La2O2Te (lanthanum oxytelluride) in I4/mmm by r²SCAN with spin-orbit coupling -> spin splitting at the valence edge in r2SCAN 0.000 meV, Rashba coefficient of the valence edge in r2SCAN 0.00 eV Å, spin splitting at the conduction edge in r2SCAN 0.000 meV, Rashba coefficient of the conduction edge in r2SCAN 0.00 eV Å, valley splitting of the valence edge in r2SCAN 0.000 meV
Ba3Sc2O5I2 in I4/mmm by r²SCAN with spin-orbit coupling -> spin splitting at the valence edge in r2SCAN 0.000 meV, Rashba coefficient of the valence edge in r2SCAN 0.00 eV Å, spin splitting at the conduction edge in r2SCAN 0.000 meV, Rashba coefficient of the conduction edge in r2SCAN 0.00 eV Å, valley splitting of the valence edge in r2SCAN 0.000 meV
Mg2PoTe in I-42d by r²SCAN with spin-orbit coupling -> spin splitting at the valence edge in r2SCAN 0.000 meV, Rashba coefficient of the valence edge in r2SCAN 0.00 eV Å, spin splitting at the conduction edge in r2SCAN 0.000 meV, Rashba coefficient of the conduction edge in r2SCAN 0.00 eV Å, valley splitting of the valence edge in r2SCAN 0.000 meV
NpLi5O6 in C2/m by r²SCAN with spin-orbit coupling -> spin splitting at the valence edge in r2SCAN 0.000 meV, Rashba coefficient of the valence edge in r2SCAN 0.00 eV Å, spin splitting at the conduction edge in r2SCAN 0.000 meV, Rashba coefficient of the conduction edge in r2SCAN 0.00 eV Å, valley splitting of the valence edge in r2SCAN 0.000 meV
RaMg2Bi2 in P-3m1 by r²SCAN with spin-orbit coupling -> spin splitting at the valence edge in r2SCAN 0.000 meV, Rashba coefficient of the valence edge in r2SCAN 0.00 eV Å, spin splitting at the conduction edge in r2SCAN 0.000 meV, Rashba coefficient of the conduction edge in r2SCAN 0.00 eV Å, valley splitting of the valence edge in r2SCAN 0.000 meV
ZrLi2I6 in R-3 by r²SCAN with spin-orbit coupling -> spin splitting at the valence edge in r2SCAN 0.000 meV, Rashba coefficient of the valence edge in r2SCAN 0.00 eV Å, spin splitting at the conduction edge in r2SCAN 0.000 meV, Rashba coefficient of the conduction edge in r2SCAN 0.00 eV Å, valley splitting of the valence edge in r2SCAN 0.000 meV
LaTlOF2 in P4/nmm by r²SCAN with spin-orbit coupling -> spin splitting at the valence edge in r2SCAN 0.000 meV, Rashba coefficient of the valence edge in r2SCAN 0.00 eV Å, spin splitting at the conduction edge in r2SCAN 0.000 meV, Rashba coefficient of the conduction edge in r2SCAN 0.00 eV Å, valley splitting of the valence edge in r2SCAN 0.000 meV